{"formula": "zinc-blende SiGe", "case": "B at the Ge position neighboring a Si-site vacancy, ordered-alloy cell, N↑ − N↓ equivalent to 0 μB with defect charge +1 and 1 μB with defect charge 0", "xc": "DD-r2SCAN", "remark": "such values missed their lab check", "relaxation energy (charge +1, from the geometry of charge 0) [eV]": 0.11, "Huang Rhys factor (charge +1, from the geometry of charge 0)": 11, "effective phonon energy (charge +1, along the +1/0 configuration coordinate) [meV]": 10, "relaxation energy (charge 0, from the geometry of charge +1) [eV]": 0.09, "Huang Rhys factor (charge 0, from the geometry of charge +1)": 9.5, "effective phonon energy (charge 0, along the +1/0 configuration coordinate) [meV]": 10}
{"formula": "InGaZnO4 (IGZO)", "sg": "P2/m, no. 10", "case": "Ag at the Ga position, cation-ordered cell, M = 1 μB at charge +1, M = 0 μB at charge 0", "xc": "HSE", "remark": "from an extrapolated curve; such values missed their lab check", "relaxation energy (charge +1, from the geometry of charge 0) [eV]": 0.73, "Huang Rhys factor (charge +1, from the geometry of charge 0)": 31}
{"formula": "beta-gallium oxide", "sg": "C2/m, no. 12", "case": "Te at the O position, O site in a shell of 3 Ga, mean radius 1.91 Å, charge states +3 and +2 with net moments of 1 μB and 0 μB respectively", "xc": "r²SCAN", "remark": "one charge is never the lowest (negative U); such values missed their lab check", "relaxation energy (charge +3, from the geometry of charge +2) [eV]": 0.97, "Huang Rhys factor (charge +3, from the geometry of charge +2)": 37, "effective phonon energy (charge +3, along the +3/+2 configuration coordinate) [meV]": 20, "relaxation energy (charge +2, from the geometry of charge +3) [eV]": 1.02, "Huang Rhys factor (charge +2, from the geometry of charge +3)": 41, "effective phonon energy (charge +2, along the +3/+2 configuration coordinate) [meV]": 19}
{"formula": "m-hafnium oxide", "case": "Te at the O position, on O bonded to 4 Hf at 2.20 Å on average, magnetization 1 μB per cell at charge +3 and 0 μB per cell at charge +2, not the lowest-energy form at charge +2", "xc": "r²SCAN", "remark": "it has rearranged away from the named sites; one charge is never the lowest (negative U); such values missed their lab check", "relaxation energy (charge +3, from the geometry of charge +2) [eV]": 1.08, "Huang Rhys factor (charge +3, from the geometry of charge +2)": 34, "effective phonon energy (charge +3, along the +3/+2 configuration coordinate) [meV]": 26, "relaxation energy (charge +2, from the geometry of charge +3) [eV]": 1.25, "Huang Rhys factor (charge +2, from the geometry of charge +3)": 40, "effective phonon energy (charge +2, along the +3/+2 configuration coordinate) [meV]": 26}
{"formula": "4H-silicon carbide", "sg": "P63mc, no. 186", "case": "C-site vacancy, at the k site of the C sublattice, magnetization 1 μB (charge state +1) and 0 μB (charge state 0), metastable geometry in charge state 0", "xc": "HISS", "remark": "a lower electronic state was found; such values missed their lab check", "relaxation energy (charge +1, from the geometry of charge 0) [eV]": 0.80, "Huang Rhys factor (charge +1, from the geometry of charge 0)": 18, "effective phonon energy (charge +1, along the +1/0 configuration coordinate) [meV]": 41, "relaxation energy (charge 0, from the geometry of charge +1) [eV]": 0.73, "Huang Rhys factor (charge 0, from the geometry of charge +1)": 16, "effective phonon energy (charge 0, along the +1/0 configuration coordinate) [meV]": 42}
{"formula": "diamond cubic silicon", "sg": "Fd-3m, no. 227", "case": "lattice vacancy, N↑ − N↓ equivalent to 0 μB at q = 0 and 1 μB at q = -1", "xc": "HSE", "remark": "the spin is unsure; such values missed their lab check", "relaxation energy (charge 0, from the geometry of charge -1) [eV]": 0.18, "Huang Rhys factor (charge 0, from the geometry of charge -1)": 13, "effective phonon energy (charge 0, along the 0/-1 configuration coordinate) [meV]": 14, "relaxation energy (charge -1, from the geometry of charge 0) [eV]": 0.22, "Huang Rhys factor (charge -1, from the geometry of charge 0)": 14, "effective phonon energy (charge -1, along the 0/-1 configuration coordinate) [meV]": 15}
{"formula": "β-Si3N4", "sg": "P63/m", "case": "vacancy of N next to a vacancy of Si, on the N site with 3 Si neighbours at a mean 1.73 Å, net spin 1 μB at charge -2 and 0 μB at charge -3", "xc": "r²SCAN", "remark": "one charge is never the lowest (negative U); such values missed their lab check", "relaxation energy (charge -2, from the geometry of charge -3) [eV]": 0.52, "Huang Rhys factor (charge -2, from the geometry of charge -3)": 8.1, "effective phonon energy (charge -2, along the -2/-3 configuration coordinate) [meV]": 47, "relaxation energy (charge -3, from the geometry of charge -2) [eV]": 0.68, "Huang Rhys factor (charge -3, from the geometry of charge -2)": 10, "effective phonon energy (charge -3, along the -2/-3 configuration coordinate) [meV]": 55}
{"formula": "α-quartz silica", "case": "Mg at the Si position neighboring Sn at the Si position, total magnetization (μB): 1 for q = -1, 0 for q = -2, metastable minimum for q = -2", "xc": "DD-r2SCAN", "remark": "such values missed their lab check", "relaxation energy (charge -1, from the geometry of charge -2) [eV]": 1.46, "relaxation energy (charge -2, from the geometry of charge -1) [eV]": 1.75}
{"formula": "germanium-I", "case": "substitutional O atom, N↑ − N↓ equivalent to 0 μB at q = 0 and 1 μB at q = -1", "xc": "r²SCAN", "remark": "it has rearranged away from the named sites; depends on the cell's size; such values missed their lab check", "relaxation energy (charge 0, from the geometry of charge -1) [eV]": 0.06, "Huang Rhys factor (charge 0, from the geometry of charge -1)": 5.5, "effective phonon energy (charge 0, along the 0/-1 configuration coordinate) [meV]": 11, "relaxation energy (charge -1, from the geometry of charge 0) [eV]": 0.07, "Huang Rhys factor (charge -1, from the geometry of charge 0)": 6.3, "effective phonon energy (charge -1, along the 0/-1 configuration coordinate) [meV]": 12}
{"formula": "wurtzite gallium nitride", "case": "W at the Ga position, N↑ − N↓ equivalent to 0 μB at q = +3 and 1 μB at q = +2", "xc": "DD-r2SCAN", "remark": "such values missed their lab check", "relaxation energy (charge +3, from the geometry of charge +2) [eV]": 0.68, "Huang Rhys factor (charge +3, from the geometry of charge +2)": 13, "effective phonon energy (charge +3, along the +3/+2 configuration coordinate) [meV]": 48, "relaxation energy (charge +2, from the geometry of charge +3) [eV]": 0.66, "Huang Rhys factor (charge +2, from the geometry of charge +3)": 13, "effective phonon energy (charge +2, along the +3/+2 configuration coordinate) [meV]": 47}
{"formula": "alpha-alumina", "case": "Ir at the Al position, N↑ − N↓ equivalent to 2 μB at q = +2 and 1 μB at q = +1", "xc": "r²SCAN", "remark": "such values missed their lab check", "relaxation energy (charge +2, from the geometry of charge +1) [eV]": 0.86, "Huang Rhys factor (charge +2, from the geometry of charge +1)": 10, "effective phonon energy (charge +2, along the +2/+1 configuration coordinate) [meV]": 68, "relaxation energy (charge +1, from the geometry of charge +2) [eV]": 0.93, "Huang Rhys factor (charge +1, from the geometry of charge +2)": 11, "effective phonon energy (charge +1, along the +2/+1 configuration coordinate) [meV]": 70}
{"formula": "C (carbon)", "sg": "Fd-3m, no. 227", "case": "Ge-vacancy complex, N↑ − N↓ equivalent to 2 μB at q = 0 and 1 μB at q = -1", "xc": "HISS", "remark": "such values missed their lab check", "relaxation energy (charge 0, from the geometry of charge -1) [eV]": 0.09, "Huang Rhys factor (charge 0, from the geometry of charge -1)": 3.1, "effective phonon energy (charge 0, along the 0/-1 configuration coordinate) [meV]": 30, "relaxation energy (charge -1, from the geometry of charge 0) [eV]": 0.20, "Huang Rhys factor (charge -1, from the geometry of charge 0)": 4.9, "effective phonon energy (charge -1, along the 0/-1 configuration coordinate) [meV]": 41}
{"formula": "bixbyite indium oxide", "sg": "Ia-3, no. 206", "case": "In-site vacancy, on In bonded to 6 O at 2.19 Å on average, magnetization 0 μB per cell at charge -1 and 1 μB per cell at charge -2, not the lowest-energy form at charge -1", "xc": "HSE", "remark": "one charge is never the lowest (negative U); a lower electronic state was found; such values missed their lab check", "relaxation energy (charge -1, from the geometry of charge -2) [eV]": 0.48, "Huang Rhys factor (charge -1, from the geometry of charge -2)": 15, "effective phonon energy (charge -1, along the -1/-2 configuration coordinate) [meV]": 21, "relaxation energy (charge -2, from the geometry of charge -1) [eV]": 0.58, "Huang Rhys factor (charge -2, from the geometry of charge -1)": 16, "effective phonon energy (charge -2, along the -1/-2 configuration coordinate) [meV]": 29}
{"formula": "HfZrO4", "sg": "Pc", "case": "Cu on Hf's site, net spin 3 μB at charge +2 and 4 μB at charge +1, in a metastable form at charge +2", "xc": "HSE", "remark": "the same atoms are lower as another defect; may be a broken-symmetry spin state; one charge is never the lowest (negative U); the spin is unsure; from an extrapolated curve; such values missed their lab check", "relaxation energy (charge +2, from the geometry of charge +1) [eV]": 0.95, "Huang Rhys factor (charge +2, from the geometry of charge +1)": 29}
{"formula": "hafnon (hafnium silicate)", "case": "H interstitial, N↑ − N↓ equivalent to 0 μB at q = +1 and 1 μB at q = 0", "xc": "DD-r2SCAN", "remark": "one charge is never the lowest (negative U); such values missed their lab check", "relaxation energy (charge +1, from the geometry of charge 0) [eV]": 4.82, "relaxation energy (charge 0, from the geometry of charge +1) [eV]": 1.40}
{"formula": "monoclinic ZrO2", "sg": "P21/c", "case": "Ru on Zr's site, net spin 1 μB at charge -1 and 0 μB at charge -2", "xc": "HISS", "remark": "such values missed their lab check", "relaxation energy (charge -1, from the geometry of charge -2) [eV]": 0.99, "Huang Rhys factor (charge -1, from the geometry of charge -2)": 18, "effective phonon energy (charge -1, along the -1/-2 configuration coordinate) [meV]": 48, "relaxation energy (charge -2, from the geometry of charge -1) [eV]": 0.94, "Huang Rhys factor (charge -2, from the geometry of charge -1)": 18, "effective phonon energy (charge -2, along the -1/-2 configuration coordinate) [meV]": 45}